Compound  Space group  System  Theory  Result
VIr₃  Pm3̄m  magnesium replacing vanadium, 12.5% Mg doping  r²SCAN  DOS near EF (about ±0.4 eV) 0.577 states/eV per atom
Hf₂Zr₂VSe₁₀  C2/m  isolated sheet, 2 ML  SOGGA  vacuum work function 5.51 eV
Mn2Fe3Al4  P-3m1  (10-10) surface, 7.1 Å film  HSE06  calculated Eg 0.00 eV
MgPt6Bi  P4/mmm  Ag substituting for Pt (next to 4 Mg and 8 Pt), 1 in 24  MS-PBEl  DOS near EF (about ±0.4 eV) 0.475 states/eV per atom